Calculated properties

Compound & System & Method & Remark & ΔE relative to the polar Pca2_1 phase [meV per formula unit] \\
\hline
antipolar o-HfO$_2$ (Pbca) with 12.5% Gd cation substitution compensated by 3.12% vacancies on the O sublattice & relaxed lattice parameters and positions (zero stress), one Hf$_{28}$Gd$_4$O$_{62}$ SQS, no configurational averaging & DFT (r2SCAN) & not checked against measurements & -2.0 \\
m-phase ZrO$_2$ (P21/c) containing scandium at 3.12% and niobium at 3.12% of all cations & relaxed lattice parameters and positions (zero stress), one Zr$_{30}$ScNbO$_{64}$ SQS, no configurational averaging & HSE06 on r²SCAN+rVV10 geometries & not checked against measurements & -62.5 \\
P42/nmc-phase Hf$_{0.5}$Zr$_{0.5}$O$_2$ whose cation sites are 18.8% Lu and whose O sites are 4.69% vacant, the vacancies compensating the dopant & relaxed lattice parameters and positions (zero stress), one Hf$_{13}$Zr$_{13}$Lu$_6$O$_{61}$ SQS, no configurational averaging & r²SCAN+rVV10 & this method missed its lab check; the polar phase is strongly distorted; nearer to cubic than to tetragonal & -48.3 \\
monoclinic (P21/c) Hf0.5Zr0.5O2 with Ge on 3.12% of the cation sites & stress-free, one quasi-random Zr16Hf15GeO64 cell & DFT (LDA) & not checked against measurements & -41.5 \\
antipolar orthorhombic (Pbca) HfO$_2$ with Sn on 6.25% of cation sites and uncompensated O vacancies on 3.12% of O sites & relaxed lattice parameters and positions (zero stress), one Hf$_{30}$Sn$_2$O$_{62}$ SQS, no configurational averaging & DFT-PBEsol & not checked against measurements & -12.8 \\
HfO$_2$ in the tetragonal P42/nmc phase with 12.5% tellurium substitution on the cation sublattice & relaxed lattice parameters and positions (zero stress), one Hf$_{28}$Te$_4$O$_{64}$ SQS, no configurational averaging & r²SCAN+rVV10 & this method missed its lab check; the tetragonal cell is distorted, and is tetragonal only on average & 75.1 \\
tetragonal polymorph of Hf$_{0.5}$Zr$_{0.5}$O$_2$ (P42/nmc) with 12.5% of its cation sites taken by Sc and 12.5% by Nb & relaxed lattice parameters and positions (zero stress), one Hf$_{12}$Zr$_{12}$Sc$_4$Nb$_4$O$_{64}$ SQS, no configurational averaging & DFT-PBEsol & the same calculation in r2SCAN+rVV10 missed its lab check & 41.2 \\
antipolar o-ZrO$_2$ (Pbca) with 6.25% anion-site N doping compensated by V_O on 3.12% of O sites & Zr$_{32}$O$_{58}$N$_4$ supercell, zero stress & DFT (r2SCAN) & not checked against measurements; the polar phase is strongly distorted; a more distorted form of the stress-free polar phase is lower & -19.4 \\
antipolar orthorhombic (Pbca) HfO2 with Al on 12.5% of the cation sites and compensating vacancies on 3.12% of the O sites, with the dopants filling adjacent cation planes in turn, normal to the polar phase's c axis & Hf$_{28}$Al$_4$O$_{62}$ supercell, zero stress & HSE06 on r²SCAN+rVV10 geometries & not checked against measurements & 26.2 \\
ZrO$_2$:Gd,Si (antipolar Pbca, Gd = 12.5% of cations, Si = 6.25% of cations, compensating V_O = 3.12% of O sites) & relaxed lattice parameters and positions (zero stress), one Zr$_{26}$Gd$_4$Si$_2$O$_{62}$ SQS, no configurational averaging & DFT (r2SCAN) & not checked against measurements; the polar phase is strongly distorted & 1.2 \\
monoclinic HfO$_2$ of space group P21/c doped with Y at a 12.5% cation-site fraction and F at a 6.25% anion-site fraction & relaxed lattice parameters and positions (zero stress), one Hf$_{28}$Y$_4$O$_{60}$F$_4$ SQS, no configurational averaging & HSE06 on r²SCAN+rVV10 geometries & not checked against measurements & -63.9 \\
antipolar o-HfO$_2$ (Pbca) with 9.38% Sr cation substitution compensated by 4.69% vacancies on the O sublattice & relaxed lattice parameters and positions (zero stress), one Hf$_{29}$Sr$_3$O$_{61}$ SQS, no configurational averaging & DFT (r2SCAN) & not checked against measurements; the polar phase is strongly distorted & -57.3 \\
6.25 cat.% Y + 3.12 cat.% Ge co-doped tetragonal ZrO$_2$ (P42/nmc) with compensating O vacancies on 1.56% of O sites & relaxed lattice parameters and positions (zero stress), one Zr$_{29}$Y$_2$GeO$_{63}$ SQS, no configurational averaging & r²SCAN+rVV10 & this method missed its lab check & -27.6 \\
monoclinic (P21/c) ZrO2 with Y on 18.8% of the cation sites and compensating vacancies on 4.69% of the O sites & stress-free, one quasi-random Zr26Y6O61 cell & r²SCAN+rVV10 & not checked against measurements; the polar phase is strongly distorted; a more distorted form of the stress-free polar phase is lower & -7.1 \\
P42/nmc-phase Hf$_{0.5}$Zr$_{0.5}$O$_2$ whose cation sites are 6.25% Y and whose O sites are 1.56% vacant, the vacancies compensating the dopant & relaxed lattice parameters and positions (zero stress), one Hf$_{15}$Zr$_{15}$Y$_2$O$_{63}$ SQS, no configurational averaging & DFT (LDA) & the same calculation in r2SCAN+rVV10 missed its lab check & 1.6 \\
P42/nmc-phase ZrO$_2$ with 6.25% Ge on the cation sublattice, dopants filling neighbouring cation planes one by one, the planes normal to the c axis of the polar phase & Zr$_{30}$Ge$_2$O$_{64}$ supercell, zero stress & r²SCAN+rVV10 & this method missed its lab check & -27.9 \\